First-principles data

## Mg3PbZn2S6 in P1
r2SCAN results
me*: 0.85 m0

## RuLaN2 in P3121
PBEsol results
density of electronic states g(E) within roughly 0.4 eV on either side of the Fermi level: 0.611 states/eV per atom

## Al4Mn8TiTa3 in Pm-3m
PBEsol results
length of lattice vector a: 5.926 angstrom
density ρ: 9.083 g/cm^3
mean nearest-neighbor separation: 2.560 angstrom

## HgSiCl6 in R-3
GLLB-SC results
me*: 0.59 m0

## ScIn2YN4 in Pmm2
MACE-MPA-0 (machine-learned potential) results
formation enthalpy: -0.73 eV per atom

## CuLaBaS3 in Cmcm
HSE06 results
calculated lowest direct bandgap: 2.512 eV

## AlGa7TeSe7 in P3m1, -0.5% axial strain in the [1-100] direction
HSE06+D3 results
calculated lowest direct bandgap: 1.527 eV
elastic strain energy: -0.235 meV atom⁻¹
axial stress under uniaxial loading (tensile positive): -0.506 GPa

## RuNb3 in Cmcm, ε_biax = +1% in the (001) plane
WC results
density of electronic states g(E) within roughly 0.2 eV on either side of the Fermi level: 0.615 states/eV per atom